Computed values

rev-vdW-DF2 gives Al(C$_2$H$_5$)Cl* → Al(C$_2$H$_5$)* + Cl* on θ-CuAl$_2$(101) (Al/Cu-terminated) (remark: the surface itself rearranges) an Al-Cl bond length in the transition state (breaking bond) of 2.82 Å, an abs(ν$_{imag}$) at the TS, rigid slab of 40 cm⁻¹, a net atomic Bader charges summed over the adsorbate in the transition state of -0.20 e and a zero-point energy correction to the forward activation energy of -0.01 eV.

HSE06 on r²SCAN geometries predicts that a Ga atom (bonded to 5 O; 3.93 Å from the defect) at an O vacancy (charge +2; the missing O was bonded to 3 Ga; nearest metals Ga at 1.8 Å, Ga at 1.9 Å, Ga at 2.6 Å, Ga at 3.2 Å and Ga at 3.3 Å) in a-GaZnO (Ga:Zn = 5:1) (remark: such values missed their lab check; a learned potential made the glass; includes a lasting rearrangement of the glass) has a C_Q (e²qQ/h) of ⁷¹Ga of -18.0 MHz.

r²SCAN ΔSCF predicts that Ti-site vanadium in tetragonal strontium titanium trioxide (space group I4/mcm) (charge +1, atom: Ti with 6 O at 1.85 to 2.15 Å, 3.9 Å from the defect) (remark: such values missed their lab check, which had only other elements) has a binding-energy shift of the Ti 2p photoemission peak from its position in the defect-free material of -0.03 eV, an initial-state Ti 2p binding-energy shift with respect to the pristine crystal of -0.08 eV and a final-state contribution to the Ti 2p core-level shift relative to the perfect crystal of 0.05 eV.

ωB97X-D3(BJ) gives the gas-phase silylation transition structure for Mo(N(CH$_3$)$_2$)4 + SiH$_2$Cl$_2$ → Mo(N(CH$_3$)$_2$)3(SiHCl$_2$) + HN(CH$_3$)$_2$ (step 2 of 2 along the singlet reaction coordinate) a length of the Mo–N bond that is cleaved in the reaction of 2.15 Å, a Mayer bond order of the Mo–N bond broken in the reaction of 0.51, a length of the H–Si bond that is cleaved in the reaction of 2.26 Å, a Mayer bond order of the H–Si bond broken in the reaction of 0.44, a separation of the molybdenum and silicon atoms between which the reaction forms a bond of 3.91 Å and a Mo-Si MBO (bond formed on reaction) of 0.10.

r²SCAN+rVV10 predicts that the etch step (*C)3SiF + F(g) → (*C)2SiF2 + *C• (F• breaking the Si-C back bond, from the Si side) on (0001) face of 4H-SiC with a monolayer of F, one on each top Si atom (lateral cell area of 0.98 nm²) (remark: on the hexagonally stacked one of this polytype's two terraces) has a silicon-fluorine distance in the transition-state geometry, for the bond that forms of 2.50 Å, a r(Si-C) at the TS, bond broken of 1.89 Å and a lower bound on the imaginary-mode wavenumber of the transition state of 210 cm⁻¹.

DFT-HSE06 predicts that an interstitial N atom in cubic diindium trioxide (total magnetization (μB): 2 for q = +1, 1 for q = 0) (remark: the host also self-traps holes; such energies were too low in their lab check) has a vertical photoluminescence energy for hole capture at charge 0 of 1.07 eV.

r²SCAN+rVV10 gives a surface Rh atom (bonded to 9 Rh, and to N of the adsorbate; 0.1 Å above the adsorbate-free surface's top heavy atom; one of 2 alike) beside the adsorbed product of the step SiMe3* → SiMe2* + Me* (earlier: SiMe3(NMe2) dissociates at its bond to NMe2) on bare Rh(111) slab (adsorbed at a surface density of 1.01 × 10¹⁴ per cm²) (remark: the product may have lower forms) a lower end of the Rh–Rh bond-length range of 2.60 Å, a longest Rh-Rh bond distance of 2.75 Å and a distance from surface Rh to the bonded N atom of the adsorbate of 2.09 Å.

HSE06+D3(BJ) predicts that the Cl-decorated V_S near the interface between amorphous SiO$_2$ and monolayer MoS$_2$ (z = 1.5 Å into the MoS$_2$ monolayer, with z = 0 at interface 1) (remark: one site in one model) has a total spin moment in charge state 0 of 1 μ_B, a shortest bond distance from the Cl atom, to a neighbouring Mo, charge state 0 of 2.470 Å, an intrinsic atomic orbital (IAO) partial charge of Cl in charge state 0 of -0.19 e and a max. Hirshfeld spin per atom (Mo, q = 0) of 0.71 μ_B.

r²SCAN ΔSCF on HSE06 geometries gives an O atom (bonded to 3 Si at 1.75 to 1.76 Å; 4.2 Å from the defect's centre; 3.1 Å into the amorphous SiO2 from the interface at the Si face (0001) of 4H-SiC) at an O vacancy (charge +2; 5.4 Å into the amorphous SiO2 from the interface at the C face (000-1) of 4H-SiC) in a stack of nitrided SiO$_2$/4H-SiC (polar faces) (remark: atoms' shifts narrowly missed their lab check; one small model of the interface; not converged with the cell's size) a ΔE$_B$(O 1s) relative to the same atom in the defect-free system of 2.65 eV.

r²SCAN on HSE06 geometries predicts that Y-site Ge neighboring an interstitial H atom in bixbyite yttrium sesquioxide (charge -1, spin 1/2, on the Y site with 6 O at a mean 2.28 Å, about C1 symmetry, nucleus: Ge with 2 O at 1.92 to 1.93 Å, part of the defect and with the most spin) (remark: this charge is never the stable one; the isotropic part lacks core polarization) has a ⁷³Ge Fermi contact hyperfine interaction of 36.7 MHz and a uniaxial part (A∥ − A$_{iso}$)/2 of the Ge-73 hyperfine tensor of -30.9 MHz.

r²SCAN+rVV10//rev-vdW-DF2 gives the surface reaction Si$_2$H$_6$_ad → SiH$_3$SiH$_2$_ad + H_ad on Si-terminated Mo$_3$Si(110) in the presence of 7.4 coadsorbed Br per nm² (simulation cell of 1.35 nm² in the surface plane) (remark: the same calculation in rev-vdW-DF2 missed its lab check on clean surfaces' barriers; the layer rearranges into a higher form than its reference, and a lower one may exist; it binds differently on the clean surface) a change in transition-state energy from the clean surface, with both energies relative to the gas of 2.04 eV.

DD-PBE0 on HSE06 geometries gives Ga-site Ca neighboring Ga-site Ca in hexagonal gallium mononitride (charge -1, spin 1/2, about Cs symmetry, nucleus: Ga with 4 N at 1.94 to 1.95 Å, 4.49 Å from the atom with the most spin, mean of 2 alike) a C$_Q$(⁶⁹Ga) of -3.08 MHz and a Voronoi spin population of the atom of 0.000 electrons.